DFT results

Ba10InGa in I4/mmm by MACE-MPA-0 (machine-learned potential) → polycrystalline shear wave velocity 1.337 km s⁻¹, Debye temperature from elastic constants 117.3 K
In3Al2P3As2 in R3m by PBEsol → polycrystalline shear wave velocity 2.795 km s⁻¹, Debye temperature from elastic constants 320.2 K
Re₄S₄Te₃Se in R3m by MACE-MPA-0 (machine-learned potential) → polycrystalline shear wave velocity 2.242 km s⁻¹, Debye temperature from elastic constants 268.4 K
Ag2PbGeS2Se2 in C2 by PBEsol → polycrystalline shear wave velocity 1.418 km s⁻¹, Debye temperature from elastic constants 166.2 K
Cd4Hg2S4TeSe in P1 by PBEsol (remark: doubtful: it relaxed to a cell whose proportions differ from the given one's by over 8%) → polycrystalline shear wave velocity 1.618 km s⁻¹, Debye temperature from elastic constants 181.2 K
InGaAl₂N₄ in Amm2 by r2SCAN → polycrystalline shear wave velocity 4.370 km s⁻¹, Debye temperature from elastic constants 635.0 K
HfTi₃Zn₂ in P3̄m1 by PBEsol → polycrystalline shear wave velocity 2.492 km s⁻¹, Debye temperature from elastic constants 327.4 K
Li₂TlBiI₄Br₂ in P1 by PBEsol → polycrystalline shear wave velocity 1.174 km s⁻¹, Debye temperature from elastic constants 117.5 K
SrFe₂S₄ in I4/m by HSE03 → polycrystalline shear wave velocity 1.992 km s⁻¹, Debye temperature from elastic constants 228.2 K
Sc₅Co₄Pt in P4/mmm by HSE06 → polycrystalline shear wave velocity 3.256 km s⁻¹, Debye temperature from elastic constants 418.1 K
Zr8TaW in P-1 by r2SCAN → polycrystalline shear wave velocity 2.021 km s⁻¹, Debye temperature from elastic constants 241.7 K
GaAl2PAs2 in Imm2 by PBEsol → polycrystalline shear wave velocity 3.344 km s⁻¹, Debye temperature from elastic constants 395.2 K